With rev-vdW-DF2 with HSE06 band edges, we obtain for Ta on Hf's site in HfO2 (space group Pca21) (with the pure elements as reservoirs) (remark: not checked against measurements) a defect formation energy E^f for a mid-gap Fermi level of 1.81 eV and a ground-state defect charge for E_F − E_V = E_g/2 of 1 e.
Calculations on the reaction ZnEt2 → C4H9Zn* + H* (by C-H scission, on the surface's metal atoms; ZnEt2 = diethylzinc) on pristine (100) surface of TiN (in-plane cell area 1.16 nm²) with rev-vdW-DF2//r2SCAN+rVV10 (remark: not checked against measurements) yield a reaction energy with the products still adsorbed, referenced to the separated reactants of 0.19 eV.
Calculations on SiH3Cl on Cu(111) with rev-vdW-DF2 (remark: this method missed its lab check on binding energies) yield a free energy of adsorption with harmonic vibrational contributions at 200 °C and 10 Pa of 0.75 eV, a free energy of adsorption with harmonic vibrational contributions at 300 °C and 10 Pa of 1.00 eV and a free energy of adsorption with harmonic vibrational contributions at 400 °C and 10 Pa of 1.23 eV.
Calculations on SiHMe3 adsorbed on bare NiAl(110) (associative (non-dissociative) adsorption at 1.08 nm⁻²) with r2SCAN+rVV10 (remark: this method missed its lab check) yield an electronic adsorption energy ΔE_ads, exothermic negative of -0.56 eV.